Calculated properties

Task: estimate the DFT-r2SCAN result for ZnGa2GeN4 (Pmc21).
Answer: electronic dielectric permittivity ε<sub>el</sub> (r2SCAN meta-GGA) 5.52

Q: What does DFT-r2SCAN give for y-yttrium pyrosilicate?
A: The electronic dielectric permittivity ε<sub>el</sub> (r2SCAN meta-GGA) is 3.10.

Q: What does DFT-r2SCAN give for BVO (#121)?
A: The electronic dielectric permittivity ε<sub>el</sub> (r2SCAN meta-GGA) is 5.62.

Task: estimate the DFT-r2SCAN result for CuZn<sub>2</sub>AlTe<sub>4</sub> (#82).
Answer: electronic dielectric permittivity ε<sub>el</sub> (r2SCAN meta-GGA) 8.19

Task: estimate the DFT-r2SCAN result for Na<sub>2</sub>ZnSiSe<sub>4</sub> (#121).
Answer: electronic dielectric permittivity ε<sub>el</sub> (r2SCAN meta-GGA) 5.43

Q: What does DFT-r2SCAN give for NaAsSeS (#9)?
A: The electronic dielectric permittivity ε<sub>el</sub> (r2SCAN meta-GGA) is 6.79.

Q: What does DFT-r2SCAN give for SrWSiN4 (P1)?
A: The electronic dielectric permittivity ε<sub>el</sub> (r2SCAN meta-GGA) is 4.93.

Q: What does DFT-r2SCAN give for CaCo<sub>2</sub>GeO<sub>6</sub> (#148)?
A: The electronic dielectric permittivity ε<sub>el</sub> (r2SCAN meta-GGA) is 4.51.

Task: estimate the DFT-r2SCAN result for In<sub>2</sub>Al<sub>3</sub>Sb<sub>5</sub> (#5).
Answer: electronic dielectric permittivity ε<sub>el</sub> (r2SCAN meta-GGA) 11.57

Task: estimate the DFT-r2SCAN result for Ca<sub>4</sub>ZrTi<sub>3</sub>Si<sub>4</sub>O<sub>20</sub> (#2).
Answer: electronic dielectric permittivity ε<sub>el</sub> (r2SCAN meta-GGA) 3.89

Q: What does DFT-r2SCAN give for zinc-blende AlP (F-43m)?
A: The electronic dielectric permittivity ε<sub>el</sub> (r2SCAN meta-GGA) is 7.33.
Experiment gives it an electronic permittivity of 7.5 (zinc-blende).

Task: estimate the DFT-r2SCAN result for RaPbF6 (P21/c).
Answer: electronic dielectric permittivity ε<sub>el</sub> (r2SCAN meta-GGA) 2.67

Task: estimate the DFT-r2SCAN result for HfZrO4 (P-4m2).
Answer: electronic dielectric permittivity ε<sub>el</sub> (r2SCAN meta-GGA) 4.90

Task: estimate the DFT-r2SCAN result for Li<sub>2</sub>Ge<sub>2</sub>S<sub>5</sub> (#25).
Answer: electronic dielectric permittivity ε<sub>el</sub> (r2SCAN meta-GGA) 4.74

Task: estimate the DFT-r2SCAN result for Cu<sub>2</sub>CdSiTeSe<sub>3</sub> (#8).
Answer: electronic dielectric permittivity ε<sub>el</sub> (r2SCAN meta-GGA) 9.11

Q: What does DFT-r2SCAN give for Mg<sub>2</sub>TeSe (#194)?
A: The electronic dielectric permittivity ε<sub>el</sub> (r2SCAN meta-GGA) is 6.72.

Task: estimate the DFT-r2SCAN result for LiGaGeSe<sub>4</sub> (#82).
Answer: electronic dielectric permittivity ε<sub>el</sub> (r2SCAN meta-GGA) 6.30

Q: What does DFT-r2SCAN give for Cs<sub>6</sub>Cu<sub>2</sub>Si<sub>2</sub>Te<sub>7</sub>Se (#6)?
A: The electronic dielectric permittivity ε<sub>el</sub> (r2SCAN meta-GGA) is 4.50.

Q: What does DFT-r2SCAN give for pyrargyrite silver thioantimonite (#161)?
A: The electronic dielectric permittivity ε<sub>el</sub> (r2SCAN meta-GGA) is 8.50.

Q: What does DFT-r2SCAN give for Co<sub>2</sub>Sn<sub>3</sub>Te<sub>3</sub> (#148)?
A: The electronic dielectric permittivity ε<sub>el</sub> (r2SCAN meta-GGA) is 25.02.

Task: estimate the DFT-r2SCAN result for alpha-sodium trioxovanadate(V).
Answer: electronic dielectric permittivity ε<sub>el</sub> (r2SCAN meta-GGA) 3.22

Task: estimate the DFT-r2SCAN result for AlAsO4 (P3221).
Answer: electronic dielectric permittivity ε<sub>el</sub> (r2SCAN meta-GGA) 2.56

Q: What does DFT-r2SCAN give for BaTe<sub>2</sub>O<sub>4</sub>F<sub>2</sub>·H<sub>2</sub>O (#15)?
A: The electronic dielectric permittivity ε<sub>el</sub> (r2SCAN meta-GGA) is 3.14.

Task: estimate the DFT-r2SCAN result for CdGeN2 (Pna21).
Answer: electronic dielectric permittivity ε<sub>el</sub> (r2SCAN meta-GGA) 6.13

Q: What does DFT-r2SCAN give for Ta(AsO3)(TeO3) (P21)?
A: The electronic dielectric permittivity ε<sub>el</sub> (r2SCAN meta-GGA) is 4.41.

Task: estimate the DFT-r2SCAN result for InOBr (I4/m).
Answer: electronic dielectric permittivity ε<sub>el</sub> (r2SCAN meta-GGA) 4.19

Task: estimate the DFT-r2SCAN result for CdGa4P4S (R3m).
Answer: electronic dielectric permittivity ε<sub>el</sub> (r2SCAN meta-GGA) 8.63

Task: estimate the DFT-r2SCAN result for La<sub>2</sub>ThO<sub>4</sub>Te (#123).
Answer: electronic dielectric permittivity ε<sub>el</sub> (r2SCAN meta-GGA) 5.74

Q: What does DFT-r2SCAN give for CuBe<sub>2</sub>GaSe<sub>4</sub> (#82)?
A: The electronic dielectric permittivity ε<sub>el</sub> (r2SCAN meta-GGA) is 6.89.

Task: estimate the DFT-r2SCAN result for Rb<sub>3</sub>Ca<sub>2</sub>VMo<sub>2</sub>O<sub>12</sub> (#15).
Answer: electronic dielectric permittivity ε<sub>el</sub> (r2SCAN meta-GGA) 2.92

Task: estimate the DFT-r2SCAN result for GeSiC<sub>2</sub> (#156).
Answer: electronic dielectric permittivity ε<sub>el</sub> (r2SCAN meta-GGA) 7.06

Task: estimate the DFT-r2SCAN result for GaAlTe<sub>2</sub> (#186).
Answer: electronic dielectric permittivity ε<sub>el</sub> (r2SCAN meta-GGA) 7.71